DFT results

Compound & Space group & System & Method & Remark & Result \\
\hline
AuFe₄Zr & F4̄3m & -1.5% biaxial strain in the (001) plane, other dimensions held & r²SCAN & without LO-TO splitting & highest optical phonon frequency at Γ 376 cm^-1 \\
HfNb4 & C2/m & - & GGA-PBEsol & - & average DOS within approximately ±0.2 eV of the Fermi level 1.467 states/eV per atom \\
AcCsTeSe & R3m & +1% uniaxial strain along [11-20] & HISS & - & computed electronic band gap 2.96 eV \\
BeMg3SeTeS2 & Cm & -1.6% uniaxial strain along [010] & GGA-PBEsol & - & minimum optical phonon frequency ω_min at the Γ point (imaginary modes negative) 58.15 cm^-1; one-third of the trace of the high-frequency dielectric tensor 5.111; orientationally averaged refractive index in the long-wavelength limit 2.261 \\
SnZrTiHf & P4mm & - & DFT-LDA & - & mean atomic volume 19.6 A^3/atom \\
Na₂Se₅ & C2/m & on the lattice of Na2Te5 & GGA-PBEsol & - & minimum optical phonon frequency ω_min at the Γ point (imaginary modes negative) -61.97 cm^-1 \\
TiCs₂TeO₆ & Fm3̄m & - & mBEEF & - & mean atomic volume 13.8 A^3/atom \\
CaCsBr₂Cl & Cmmm & - & r²SCAN & - & crystallographic density D_x 3.478 g/cm3; ⟨d_NN⟩ 2.983 Å; a-axis length 10.71 Å; unit-cell parameter b 11.40 Å; length of lattice vector c 5.763 Å; avg. distance from Cl to its 2 NNs 2.702 Å \\
ZrSi2Ge & I4/mmm & - & GGA-PBEsol & without LO-TO splitting & highest optical phonon frequency at Γ 254 cm^-1 \\
La2MnO4 & I4/mmm & at 16 GPa & PBEsol+SOC & - & total magnetic moment per atom 0.00 Bohr magnetons per atom \\
AuAlS2 & I-42d & - & PET-OMAD-S (machine-learned potential) & - & mean atomic volume 20.5 A^3/atom \\
Tl₂MoNaF₆ & Fm3̄m & +1% biaxial strain in the (111) plane & evGW@r2SCAN & - & computed electronic band gap 4.48 eV \\
PtW₂ & I4/mcm & - & r²SCAN & - & minimum optical phonon frequency ω_min at the Γ point (imaginary modes negative) 67.43 cm^-1 \\
GaLi₄Br₅ & I4/m & - & r²SCAN & - & hole effective mass (harmonic mean over directions) 0.477 m₀ \\
AlIr₂VY & I4̄m2 & - & HSE & - & average DOS within approximately ±0.2 eV of the Fermi level 0.900 states/eV per atom \\
TaTi₂Si₃ & Pmmm & - & r²SCAN & doubtful & polarization-averaged intraband plasma energy 6.098 eV \\